delafossite CuGaO2 [R-3m] by GGA-PBEsol → G_Hill 62.49 GPa, Hill-averaged Young's modulus 166.7 GPa, elastic stiffness c11 243.8 GPa, elastic stiffness c12 86.85 GPa, elastic stiffness c13 108.1 GPa